DFT results

Crystal & Space group & System & Method & Remark & Result \\
\hline
cubic TiLi3KS4 & P-43m, cubic & - & HSE06 & - & calculated bandgap 3.9 eV \\
Ni2Al3In & Pn-3m & - & HSE06 & - & V/N 16 Å^3/atom \\
tetragonal HgNaSb & P4/nmm, tetragonal & - & r2SCAN & - & density of states within about 0.2 eV of the Fermi energy 0.231 states/eV per atom \\
rhombohedral AuSiAs & R3m, rhombohedral & - & PBEsol & without LO-TO splitting & ω_max(Γ) 484 1/cm \\
orthorhombic Al2GaScN4 & Pmm2, orthorhombic & -1% biaxial strain parallel to (001) & PET-OMAD-S (machine-learned potential) & - & V/N 11 Å^3/atom \\
rhombohedral Cd2YPO6 & R-3, rhombohedral & - & PBEsol & - & E_f -2.1 eV per atom \\
triclinic SnHfSe4 & P-1, triclinic & - & vdW-DF2 & - & density of states within about 0.4 eV of the Fermi energy 0.470 states/eV per atom \\
Ga2AsPSe6Te2 & P1 & - & PBEsol & - & a-axis lattice constant 6.391 angstrom; unit-cell parameter b 6.682 angstrom; unit-cell parameter c 7.832 angstrom; crystallographic density Dx 5.005 g/cm³; nearest-neighbor distance averaged over all atoms 2.378 angstrom \\
cubic PdCa4 & Pm-3m, cubic & - & HISS & - & Poisson's ratio (Hill) 0.246; vL (polycrystal) 4.373 km/s; isotropic aggregate VS 2.539 km/s; ΘD (elastic) 248.9 K \\
rhombohedral Ti3ZrTe8 & R-3m, rhombohedral & -1% uniaxial strain parallel to [1-100] & PBEsol+DMFT & - & largest long-lived d-shell local moment in the paramagnetic state 0.131 μB; highest instantaneous on-site magnetic moment of the d electrons 1.536 μB; mass enhancement m*/m 1.129 \\
orthorhombic PdNiV4 & Cmmm, orthorhombic & -1.5% biaxial strain parallel to (001) & WC & - & density of states within about 0.2 eV of the Fermi energy 1.016 states/eV per atom \\
cubic AlNiFeTi & F-43m, cubic & +1.5% biaxial strain parallel to (001) & LDA & - & calculated bandgap 0.0 eV \\